Calculated properties

Within r2SCAN meta-GGA, Pb4MgSe3Te2 in R3m (remark: doubtful: it includes the strain energy of another functional's geometry) is found to have an E_f of -0.72 eV per atom. Within PBE+U, EuMo₂Fe₁₀ in Immm is found to have an E_f of 0.11 eV per atom. Within DFT-LDA, zinc blende SnGe is found to have an E_f of 0.03 eV per atom. CdZnW₄O₁₀ in Amm2 was studied in rSCAN (remark: doubtful: it includes the strain energy of another functional's geometry), where its E_f equals -1.69 eV per atom. HfW₂TiSi₄ in Pm was studied in DFT-LDA (remark: doubtful: it includes the strain energy of another functional's geometry), where its E_f equals -0.42 eV per atom. GeSb₂Se₂Te₂ in I4̄m2 was studied in SevenNet-l3i5 (machine-learned potential), where its E_f equals -0.10 eV per atom. Li₂Mg₂CO in R3m was studied in DFT (PBEsol), where its E_f equals -0.63 eV per atom. A 2D sheet of HfTiSiGeTe₈ was studied in DFT (PBE), where its E_f equals -0.40 eV per atom.